{"formula": "Al2 In3 N2 P3", "sg": "#160", "xc": "LDA", "calculated bandgap [eV]": 0.00}
{"formula": "Au5 W1", "sg": "#65", "case": "using the WIr₅ cell parameters", "xc": "HSE06", "calculated bandgap [eV]": 0.00}
{"formula": "RuO2", "sg": "P42/mnm", "case": "+3% biaxial strain in the (110) plane, other dimensions held", "xc": "r2SCAN-L", "calculated bandgap [eV]": 0.00, "lab value": "unstrained RuO2 (rutile, P42/mnm): band gap = 0 eV (metallic, no gap)"}
{"formula": "GeSiO4", "sg": "Cmmm", "case": "at 8 GPa", "xc": "HSE06", "calculated bandgap [eV]": 5.67}
{"formula": "Al1 B2", "sg": "#191", "xc": "r2SCAN+D3(BJ)-ATM", "calculated bandgap [eV]": 0.00}
{"formula": "Cd1 Ge1 Na2 S3 Se1", "sg": "#8", "xc": "HSE06", "calculated bandgap [eV]": 3.03}
{"formula": "Ga3 N4 Y1", "sg": "#121", "xc": "HSE06", "calculated bandgap [eV]": 2.96}
{"formula": "GeSi2C3", "sg": "Cm", "case": "+2% biaxial strain in the (001) plane", "xc": "HSE03", "calculated bandgap [eV]": 1.12}
{"formula": "Al1 As1 P1 Sc1", "sg": "#115", "xc": "r2SCAN", "calculated bandgap [eV]": 1.26}
{"formula": "Au2 Ta1", "sg": "#139", "xc": "HISS", "calculated bandgap [eV]": 0.00}
{"formula": "Se2 Sn1 Zn1", "sg": "#160", "case": "at a pressure of 1 GPa", "xc": "WC", "calculated bandgap [eV]": 0.41}
{"formula": "Mo1 Se6 Ti1 V2", "sg": "#146", "xc": "AM05", "remark": "doubtful", "calculated bandgap [eV]": 0.00}
{"formula": "Al1 Nb2 O8 Sc1", "sg": "#3", "xc": "DD-r2SCANH", "calculated bandgap [eV]": 5.27}
{"formula": "As4 B2 Ga1 In1", "sg": "#38", "xc": "HSE06", "calculated bandgap [eV]": 0.68}
{"formula": "HfTi2SiO8", "sg": "Cmm2", "xc": "PBEsol", "calculated bandgap [eV]": 1.70}
{"formula": "Pt5 Ta1", "sg": "#12", "case": "(001) in-plane biaxial strain of +3%", "xc": "LDA", "calculated bandgap [eV]": 0.00}